First-principles data

GGA-PBE predicts that the (110) surface of NiCoAl [F-43m] (7.8 Å film) has a magnetization M of 0.47 μ_B/atom. WC predicts that Ru2BiTiO6 [R3, #146] has a magnetization M of 0.09 μ_B/atom. PBEsol+U gives NiMgO2 [R-3m, #166] a magnetization M of 0.50 μ_B/atom. GGA-PBEsol predicts that the (110) surface plane of L10-ordered GaMn (thickness t = 15.1 Å) has a magnetization M of 1.27 μ_B/atom. GGA-PBE predicts that Co3FeTi4 [Im-3m, #229] has a magnetization M of 0.31 μ_B/atom. DFT-LDA gives Co2CaP2 [I4/mmm, #139] a magnetization M of 0.23 μ_B/atom. r²SCAN predicts that a sheet of rhombohedral CrCl3 [R-3] (2 layers) has a magnetization M of 0.75 μ_B/atom. DFT-LDA predicts that a sheet of MnFeCl4 [C2/m] (1 layer) has a magnetization M of 1.50 μ_B/atom. GGA-PBEsol predicts that the (110) surface plane of AgCo [P4/nmm, #129] (thickness t = 3.9 Å) has a magnetization M of 0.94 μ_B/atom. GGA-PBEsol predicts that the (111) surface plane of L12 Pt3Mn [Pm-3m, #221] (thickness t = 4.5 Å) has a magnetization M of 1.15 μ_B/atom. DFT-LDA predicts that the (001) surface plane of B27 iron monoboride (thickness t = 8.0 Å) has a magnetization M of 0.93 μ_B/atom. PBE+D3(BJ) gives a sheet of VTiP2S6 [C2, #5] (number of layers: 1) (remark: doubtful) a magnetization M of 0.10 μ_B/atom. PW91 gives the (110) surface plane of CsCl-type iron rhodium (thickness t = 4.2 Å) a magnetization M of 2.14 μ_B/atom. GGA-PBEsol predicts that the (100) surface plane of PtNi [C2/m, #12] (thickness t = 4.4 Å) has a magnetization M of 0.59 μ_B/atom. GGA-PBE predicts that AuPdPtNi [Cm, #8] has a magnetization M of 0.30 μ_B/atom. BLYP predicts that CoCu3 [Pmmm] has a magnetization M of 0.37 μ_B/atom.